First-principles data

Ru(0001) on TaN(10−10) (tungsten carbide structure) was studied in r2SCAN+rVV10, where its work of separation equals 2.80 J/m², its work of adhesion (at most twice the metal's surface energy) equals 2.80 J/m², its contact angle equals 97.9 degrees and its spacing equals 1.97 Å.